Simulation summary

| formula | space group | case | functional | remark | result |
|---|---|---|---|---|---|
| TaRhAl₂ | P4/mmm, tetragonal | tungsten incorporated on the tantalum sublattice (WTa), 1/8 substitution | SevenNet-0 (machine-learned potential) | doubtful: it relaxed to a cell whose proportions differ from the given one's by over 8% | ΔE_sub 0.51 eV |
| MgAl₂GeO₆ (010) | C2/c, monoclinic | 10.2 Å thin film | MACE-MPA-0 (machine-learned potential) | - | surface energy 1.35 J m-2 |
| HoNiBi | F-43m | (110) surface, 4.5 Å film | PBEsol+SOC | - | electron work function 3.43 eV |
| Rb₂MnCl₆ | Fm-3m, cubic | - | HISS | - | calculated widest gap in the density of states around EF 2.343 eV; calculated energy gap between occupied and unoccupied states 2.343 eV; largest single-site spin moment (m_max) 3.363 μ_B |
| ZrZn2Sb | I-4m2 | - | r2SCAN-L | doubtful: it includes the strain energy of another functional's geometry | formation energy per atom -0.31 eV/atom |
| Hf4C3N | P4/mmm | - | DFT-PBEsol | - | B0 258 GPa |
| Sn₂PtSe₆ | C2/m, monoclinic | - | HSE06+D3 | - | average distance from Se to its 3 nearest neighbors 2.628 Å |
| MgZn₅S₅Se | P3m1, trigonal | phosphorus incorporated on the selenium sublattice (PSe), 1/4 substitution | DFT-HSE06 | doubtful: it includes the strain energy of another functional's geometry | ΔE_sub 2.42 eV |
| Ag₂HgGeTe₄ | I-4, tetragonal | cobalt incorporated on the silver sublattice (CoAg) (site 1 of 2), 1/8 substitution | r2SCAN+rVV10 | doubtful: the moment doesn't fit the electron count, so bands are partly filled on this k-mesh | calculated energy gap between occupied and unoccupied states 0.000 eV |
| Ta₃W₂Mo₃ | R-3m, rhombohedral | neutral tantalum vacancy (VTa), supercell of 32 atoms | DFT-r2SCAN | - | N(E) within ~0.4 eV of EF 0.656 states/eV per atom |
| ordered InTe₀.₅Se₀.₅ | Cm, monoclinic | - | HSE06+D3(BJ) | - | calculated widest gap in the density of states around EF 1.214 eV; calculated energy gap between occupied and unoccupied states 1.214 eV |
| V₃Te₂ | I4/mmm, tetragonal | sulfur incorporated on the tellurium sublattice (S_Te), 1/10 substitution | rVV10 | - | ΔE_sub -1.40 eV |
| LaIrGa₃ | I4mm, tetragonal | - | DFT-r2SCAN | - | average volume per atom 19.9 Å³ per atom |
| Cd3Zn3Se2Te4 | P3m1 | Hg substituting for Cd (site 1 of 3), 1 in 12 | optB88-vdW | doubtful: it includes the strain energy of another functional's geometry | ΔE_sub 0.80 eV |
| Ti₂TaIr (110) | P4/mmm, tetragonal | 8.7 Å thin film | DFT-r2SCAN | - | average nearest-neighbor distance ⟨dNN⟩ 2.643 Å; slab thickness between the outermost nuclei 6.713 Å; shortest nearest-neighbor distance 2.558 Å |
| RuPd₇ | Fm-3m, cubic | neutral interstitial oxygen (Oᵢ), supercell of 32 atoms | DFT-PBEsol | - | N(E) within ~0.4 eV of EF 1.521 states/eV per atom |
| C₆NH₆Br₃ | P2₁/m, monoclinic | neutral carbon vacancy (VC) (site 6 of 6), 32-atom supercell, referenced to the pure elements | DFT (LDA) | doubtful: it includes the strain energy of another functional's geometry | defect formation enthalpy ΔHf 4.08 eV |
| fluorite-type uranium dinitride (111) | - | 15.1 Å thin film | DFT-r2SCAN | - | E_vac − E_VBM 5.58 eV |
| CuZn₂Al | Pmmn, orthorhombic | - | DFT-r2SCAN | - | N(E) within ~0.2 eV of EF 0.191 states/eV per atom |
| CaMgCu | P2₁/c, monoclinic | lithium incorporated on the magnesium sublattice (LiMg), 1/8 substitution | r2SCAN+SOC | - | N(E) within ~0.4 eV of EF 0.524 states/eV per atom |
| Au₂Al | - | (110)-oriented film, ~10 Å thick, outermost Au replaced by Hg | DFT-r2SCAN | - | electron work function 4.58 eV |
| manganese aluminum | - | (100)-oriented film, film thickness ~8 Å, plane indexed on the ordered lattice | DFT-HSE06 | doubtful | electron work function 4.72 eV |
| Pb4STeSe2 | P4/mmm | - | DFT-HSE06 | - | unit cell dimension a 4.411 Å; lattice constant c 12.37 Å; theoretical density 7.912 g/cm^3; average nearest-neighbor distance ⟨dNN⟩ 3.026 Å; average distance from Te to its 6 nearest neighbors 3.161 Å; average distance from Se to its 6 nearest neighbors 3.111 Å |
| melilite-type Sr₂ZnGe₂OS₆ | - | bismuth incorporated on the sulfur sublattice (BiS) (next to 1 Ge), 1/12 substitution | DFT-r2SCAN | - | net spin magnetisation per cell 1 μ_B; largest single-site spin moment (m_max) 0.371 μ_B |
| Cd₂InSbO₆ | R3, rhombohedral | neutral oxygen self-interstitial (Oᵢ), 30-atom supercell, referenced to the pure elements | DFT-HSE06 | doubtful: it includes the strain energy of another functional's geometry | defect formation enthalpy ΔHf 1.91 eV |
| HfZrTiTeSe₅ | Cm, monoclinic | - | SevenNet-0 (machine-learned potential) | doubtful: it includes the strain energy of another functional's geometry | formation energy per atom -1.19 eV/atom |
| wurtzite gallium arsenide | - | platinum incorporated on the gallium sublattice (PtGa), 4.17% Pt substitution | DFT-PBEsol | doubtful: the moment doesn't fit the electron count, so bands are partly filled on this k-mesh | net spin magnetisation per cell 1.248 μ_B; largest single-site spin moment (m_max) 0.260 μ_B |
| Mg₂Zn₂S₃Te | P3m1, trigonal | neutral zinc self-interstitial (Znᵢ), supercell of 32 atoms | PBEsol+D3(BJ) | doubtful | net spin magnetisation per cell 0.000 μ_B; largest single-site spin moment (m_max) 0.000 μ_B |
| MgMoN2 | P63/mmc | - | HSE12s | - | calculated widest gap in the density of states around EF 1.143 eV; calculated energy gap between occupied and unoccupied states 1.143 eV |
| TaW2MoP4 | P3m1 | S substituting for P (next to 3 Mo and 3 W), 1 in 16 | DFT-PBEsol | - | ΔE_sub 0.68 eV |
| CoNiB (010) | Fdd2, orthorhombic | 4.6 Å thin film | DFT-PBEsol | - | magnetic moment 0.23 Bohr magnetons per atom |
| HfMoSn₃Se₁₀ | Cm, monoclinic | 2D sheet, number of layers: 1 | TM | - | N(E) within ~0.2 eV of EF 0.263 states/eV per atom |